ordered NbOI<sub>0.5</sub>Br<sub>1.5</sub> (P1, no. 1) / HSE06+D3(BJ) / computed band gap 1.76 eV
ordered Ga<sub>0.5</sub>Al<sub>0.5</sub>N (P3m1, no. 156), +2.4% biaxial strain parallel to (10-10) / GGA-PBEsol / E<sub>strain</sub> 14.51 meV per atom / mean in-plane stress (negative in compression) 8.998 GPa
Ca<sub>4</sub>PI<sub>5</sub> (C2/m, no. 12) / DFT-LDA / computed lowest direct bandgap 1.982 eV
LaNi<sub>4</sub>Ge (Cmmm, no. 65) / HSE06 hybrid DFT / lowest q = 0 optical phonon frequency ν<sub>opt</sub> (minus sign if imaginary) 87.63 1/cm
ordered AlP<sub>0.5</sub>As<sub>0.5</sub> (R-3m, no. 166), +1.6% biaxial strain parallel to (0001) / rVV10 / computed band gap 0.00 eV
RbLiZnTe<sub>2</sub> (P3m1, no. 156) / GGA-PBEsol / hole conductivity effective mass (directional harmonic mean) 0.373 m0 / G<sub>Hill</sub> 14.60 GPa / VRH-averaged elastic modulus E 36.85 GPa / C<sub>11</sub> 47.78 GPa / C<sub>12</sub> 17.53 GPa
Sc<sub>2</sub>GeSe<sub>4</sub> (R-3m, no. 166) / PET-OMat-S+D3(BJ) (machine-learned potential) / C<sub>44</sub> 5.98 GPa / ν (Hill average) 0.312
Cs2CaICl3 (Immm) / r2SCAN meta-GGA / average high-frequency dielectric constant 2.525 / orientationally averaged refractive index in the long-wavelength limit 1.589
RbKAuAs (Amm2) / DD-PBE0 / computed lowest direct bandgap 1.740 eV
Cs3KAu2P2 (Pm) / PBE0 / average volume per atom 34.1 Å3/atom
tetragonal YC<sub>2</sub>, +1% biaxial strain parallel to (001) / rSCAN / average DOS within approximately ±0.2 eV of the Fermi level 0.247 states/eV per atom / average electron speed at the Fermi level 9.537 10⁵ m/s / E<sub>strain</sub> 2.106 meV per atom / mean in-plane stress (negative in compression) 2.520 GPa
LaMoN<sub>3</sub> (Pmc2<sub>1</sub>, no. 26), +1.6% uniaxial deformation along [010] / r²SCAN+SOC / computed lowest direct bandgap 1.709 eV